compound	symmetry	case	theory	remark	result
Cu4RhTa	#216	palladium replacing copper (Pd_Cu), doped with 25% palladium	TM	-	DOS near E_F (about ±0.4 eV) 0.560 states/eV per atom
MoTi2Si2	#127	-	GGA-PBEsol	-	DOS near E_F (about ±0.4 eV) 0.503 states/eV per atom
RhIr2W	#38	neutral vacancy on the tungsten sublattice (V_W) (site 2 of 2), 32-atom host supercell	rMS-RPBEl	-	DOS near E_F (about ±0.4 eV) 0.575 states/eV per atom
Pd6MnTa	#123	niobium replacing tantalum (Nb_Ta), 1-in-4 replacement	r²SCAN	-	DOS near E_F (about ±0.4 eV) 0.403 states/eV per atom; near-E_F spin polarization 11.26 %; net μ_spin per cell 18.58 Bohr magnetons; largest atomic spin magnetic moment 4.369 Bohr magnetons
Ga4Pd3Ba	#123	neutral native barium interstitial (Ba_i), 32-atom host supercell	r²SCAN	-	DOS near E_F (about ±0.4 eV) 0.435 states/eV per atom
Ni4FeMn5	#83	neutral iron-on-manganese antisite (Fe_Mn) (8-fold site), 30-atom host supercell	N12	doubtful: the cells may differ in a second way, such as a distortion that only some of them made, so their differences needn't come from the stated change	DOS near E_F (about ±0.4 eV) 1.045 states/eV per atom; near-E_F spin polarization -14.91 %
SnV3O8	#3	-	GGA-PBEsol	-	DOS near E_F (about ±0.4 eV) 0.438 states/eV per atom; near-E_F spin polarization 87.80 %; largest atomic spin magnetic moment 0.945 Bohr magnetons
CuNi2Hf	#139	scandium replacing hafnium (Sc_Hf), 1-in-8 replacement	GGA-PBEsol	-	DOS near E_F (about ±0.4 eV) 0.411 states/eV per atom